{"formula": "antifluorite K2PtBr6", "case": "(111) surface plane, film 6.1 angstroms in thickness", "xc": "HSE06@PBE", "VBM depth below vacuum [eV]": 7.14}